Calculated properties

[DFT (r2SCAN)] ReIr3 (P63/mmc) (remark: doubtful): mean density of states in a window of roughly ±0.2 eV centred on E_F = 0.760 states/eV per atom
[DFT-PBEsol] tetragonal W3Si4 (I4/mmm), under +1.12% shear between [110] and [001]: mean density of states in a window of roughly ±0.2 eV centred on E_F = 0.166 states/eV per atom, energy difference ΔE with respect to the unstrained lattice = 1.191 meV/atom, tangential stress = 2.496 GPa
[BLYP] orthorhombic SnZnLa2 (Pmm2): mean density of states in a window of roughly ±0.2 eV centred on E_F = 0.725 states/eV per atom, Fermi velocity averaged over the Fermi surface = 2.799 10⁵ m/s
[SOGGA] orthorhombic NiPtGeSi (Pmm2), at 2.5 gigapascals: mean density of states in a window of roughly ±0.2 eV centred on E_F = 0.247 states/eV per atom, Fermi velocity averaged over the Fermi surface = 6.273 10⁵ m/s
[DFT (LDA)] monoclinic ordered AuGaPSb0.5As0.5 (P2): mean density of states in a window of roughly ±0.2 eV centred on E_F = 0.315 states/eV per atom
[DFT (r2SCAN)] monoclinic BaAs3 (C2/m), biaxially strained by +1.6% in the (001) plane: mean density of states in a window of roughly ±0.2 eV centred on E_F = 0.042 states/eV per atom, energy difference ΔE with respect to the unstrained lattice = 3.449 meV/atom, average in-plane stress (tensile positive) = 1.225 GPa
[hybrid DFT (HSE06)] tetragonal SnPt6Mg (P4/mmm): mean density of states in a window of roughly ±0.2 eV centred on E_F = 0.512 states/eV per atom
[DFT-PBEsol] BaCa4Mg (P4/mmm): mean density of states in a window of roughly ±0.2 eV centred on E_F = 1.315 states/eV per atom, intraband plasma frequency ω_p (isotropic average) = 2.859 eV, Drude plasma frequency for light polarized in the basal plane = 2.947 eV, free-carrier plasma energy in the c direction = 2.672 eV, ρ × λ (directional average) = 21.25 10⁻¹⁶ Ω m², ρ_0λ within the basal plane = 21.44 10⁻¹⁶ Ω m²